Computed values

crystal & system & functional & remark & infrared intensity I⊥ (per cell, field perpendicular to the surface plane) [km/mol] \\
\hline
α-cristobalite SiO2(101) surface with 4.9 single silanol groups per nm² & band of the antisymmetric C-H stretch of CH3 bonded to N (the 2nd highest in wavenumber of 3 such; 4 modes per cell) at the reacting site after the step O-H* + Hf(NEtMe)4 → O-Hf(NEtMe)3* + HNEtMe, slab model with a cell area of 1.6 nm² & r²SCAN+rVV10 & not checked against measurements; the product may have lower forms & 6.2 \\
hydrogen-terminated silicon (100)-(2×1) with one hydrogen atom at each end of every dimer & band of the symmetric C-H stretch of CH3 bonded to Si (3 modes per cell) at the reacting site after the step Si-H* + SiMe3(NMe2) → Si-SiMe3* + HNMe2, slab model with a cell area of 1.2 nm² & rev-vdW-DF2 & not checked against measurements; the product may have lower forms & 5.6 \\
β-Si3N4(0001) with 6.0 NH2 and 6.0 NH per nm² & band of the bend of NH bonded to two Si (the lower in wavenumber of 2 such; one mode per cell) at the reacting site before the step N-H* + Hf(NEtMe)4 → N-Hf(NEtMe)3* + HNEtMe, 1.5 nm² cell & rev-vdW-DF2 & not checked against measurements & 1.9 \\